Calculations on a (0 1 0)-oriented surface of Ba5LaS6 (C2/m) (2 Ba termination above 2 S) with r2SCAN+rVV10 yield a tensile surface stress averaged over directions of 0.5 N/m.
Calculations on a (11-20)-oriented surface of BaSn3O4 (P-62c) (Sn termination above Sn and 2 O, from the bulk band edges) with r2SCAN yield an electron affinity of 3.07 eV.
Calculations on a (1 2 -1)-oriented surface of Y3VO5(OH)3 (P21/m) (H (out of O3H2) termination above OH, O3H (out of O3H2) and VO) with r2SCAN+U yield a filled surface states above valence top of 0.13 eV, an empty surface states below conduction bottom of 0.24 eV and a tensile surface stress averaged over directions of 1.9 N/m.
With r2SCAN with HSE06 band edges, we obtain for a zinc self-interstitial (Zn_i) in zinc tungstate (P2/c) (remark: further charges may be stable) a unpaired electrons (charge +2) of 0.00, a unpaired electrons (charge +1) of 1 and a unpaired electrons (charge 0) of 0.00.
Calculations on nitrogen replacing sulfur (N_S) in CuGePS (R3m) (at the defect's most favorable μ limit) with r2SCAN with HSE06 band edges yield a formation energy with Fermi level in mid gap of 2.30 eV.
With r2SCAN, we obtain for a (0 1 0)-oriented surface of LiSrBO3 (P21/c) (O termination above Li) a surface energy of 0.92 J/m².
With HSE06, we obtain for a (1 0 0)-oriented surface of C2H8Cl2CuN4 (C2/c) (CuNCl termination above N, from the bulk band edges) an electron affinity of 4.43 eV.
In the lab, ZnO (zincite, P63mc) shows an ionisation energy of 7.8 eV (film, nanostructure, nanocrystalline coating, surface not cleaned in vacuum, XPS valence band edge). With r2SCAN, we obtain for a (10-10)-oriented surface of zinc oxide (P63mc) (half a plane of ZnO termination above ZnO, from the bulk band edges) an ionization potential of 5.90 eV.